* the reactant complex of the gas-phase abstraction ScBr3 + H → ScBr2 + HBr, doublet: ωB97X-D3(BJ) Sc–Br distance (bond broken in the reaction) 2.50 Å, Mayer bond index of the Sc-Br bond that the reaction cleaves 0.84, H–Br distance (bond formed in the reaction) 1.99 Å, Mayer bond order (MBO) of the H–Br bond created during the reaction 0.30
* O2 on S's site in free-standing monolayer 1T-PtS2: dielectric-dependent range-separated hybrid r2SCAN preferred charge state when the Fermi level lies at the middle of the band gap 0.00 e, upper limit of the stable charge-state range 1 e, minimum stable defect charge q_min -1 e